Computed values

1. trigonal CaMg2PBi (space group P3m1), +2.4% (11-20) biaxial strain: GGA-PBEsol calculated smallest direct gap 0.335 eV
2. rhombohedral Cs6OBr4 (space group R-3c): GGA-PBE volume 45.6 Å³/atom
3. Zn3SSeTe (space group P3m1): GGA-PBEsol lowest optical phonon at the zone centre (negative if imaginary) 30.10 cm⁻¹
4. rhombohedral ordered In0.5Al1.5O3 (space group R3), +1% (0001) biaxial strain: GGA-PBEsol energy relative to the unstrained cell 2.679 meV/atom, mean in-plane stress, positive in tension 4.815 GPa
5. GaIn3O6 (space group Pm): PET-OMat-S (machine-learned potential) volume 13.0 Å³/atom
6. cubic ordered BaZr0.5Hf0.5O3 (space group Fm-3m): PBE+rVV10L (remark: doubtful) hole mass (harmonic mean over directions) 1.238 m_e
7. monoclinic NbWS4 (space group Cm): PBE+D3(BJ) density of states within about 0.2 eV of the Fermi level 0.449 states/eV per atom
8. orthorhombic ordered Sn0.25Si0.75S2 (space group Pmmm): GGA-PBEsol formation energy -0.31 eV/atom